## gallium mononitride, B_Ga–In_Ga complex, charge +1, spin 1/2, about C1 symmetry, nucleus: Ga with 4 N at 1.93 to 1.95 Å, 1.93 Å from the atom with the most spin, the higher in isotropic coupling's size of 2 such
HSE06 hybrid DFT results
remark: the isotropic part lacks core polarization
⁶⁹Ga A-tensor eigenvalue of least magnitude: -97.9 MHz
intermediate-magnitude principal value of the ⁶⁹Ga hyperfine tensor: -98.5 MHz
principal value of A(⁶⁹Ga) with the greatest magnitude: -100 MHz

## beta-gallium sesquioxide, Rh_Ga defect, charge +1, spin 1/2, on the Ga site with 6 O at a mean 2.00 Å, about Cs symmetry, nucleus: Ga with 6 O at 1.92 to 2.10 Å, 3.08 Å from the atom with the most spin, mean of 2 alike
HSE06 hybrid DFT results
remark: the isotropic part lacks core polarization
⁶⁹Ga A-tensor eigenvalue of least magnitude: -7.05 MHz
intermediate-magnitude principal value of the ⁶⁹Ga hyperfine tensor: -8.33 MHz
principal value of A(⁶⁹Ga) with the greatest magnitude: -8.45 MHz